Simulation summary

Sr3Hf2O7(1 1 0) slab (space group Ccce), top layer O (out of SrO2), then SrO (out of SrO2) and HfO; r²SCAN; filled surface states above valence top: 0.35 eV; empty surface states below conduction bottom: 0.63 eV; tensile surface stress averaged over directions: 0.3 N/m
orthorhombic perovskite calcium zirconate(0 0 1) slab, top layer 2 O, then O; r²SCAN; filled surface states above valence top: 0.21 eV; tensile surface stress averaged over directions: 2.6 N/m
KBaPO4 (space group Pnma), (100) surface, ending in Ba over O; r²SCAN; filled surface states above valence top: 0.39 eV; tensile surface stress averaged over directions: 0.0 N/m
BaSi2-type barium digermanide(1 0 1) slab, top layer 2 Ge, then Ba; r²SCAN; filled surface states above valence top: 0.29 eV; tensile surface stress averaged over directions: 0.3 N/m
Sr2YbTaO6(1 0 -1) slab (space group P21/c), top layer O, then O and O; r²SCAN; filled surface states above valence top: 0.20 eV; tensile surface stress averaged over directions: 1.3 N/m
C2H5KN3O3PS2(0 0 1) slab (space group P-1), top layer H, then HS; r²SCAN+rVV10; filled surface states above valence top: 0.17 eV; tensile surface stress averaged over directions: 0.2 N/m
Ba2OTe(1 0 1) slab (space group P4/nmm), top layer Te, then Ba; r²SCAN+rVV10; filled surface states above valence top: 0.85 eV; tensile surface stress averaged over directions: 0.5 N/m
NiHfF6(2 1 0) slab (space group Fm-3m), top layer F (out of NiHfF4), then half a plane of F, NiHfF3 (out of NiHfF4) and 2 F; r²SCAN+U; filled surface states above valence top: 0.12 eV; empty surface states below conduction bottom: 1.54 eV; tensile surface stress averaged over directions: 0.4 N/m
ditellurium pentoxide(1 0 2) slab (space group P21), top layer TeO, then 3 O; r²SCAN; filled surface states above valence top: 0.72 eV; tensile surface stress averaged over directions: 0.5 N/m
olivine-type Ca2GeS4(1 0 0) slab, top layer Ca, then 2 S; r²SCAN+rVV10; filled surface states above valence top: 0.80 eV; tensile surface stress averaged over directions: -1.4 N/m
ordered inverse spinel magnesium gallate(0 0 1) slab (space group P4122), top layer half a plane of Ga, then MgGaO4; r²SCAN; filled surface states above valence top: 0.17 eV; tensile surface stress averaged over directions: 1.8 N/m
Li2CuW2O8(2 -1 0) slab (space group P-1), top layer O (out of CuO4), then Li (out of LiO2), 2 O (out of LiO2), W, CuO3 (out of CuO4) and W; r²SCAN; filled surface states above valence top: 0.17 eV; empty surface states below conduction bottom: 0.46 eV; tensile surface stress averaged over directions: 0.7 N/m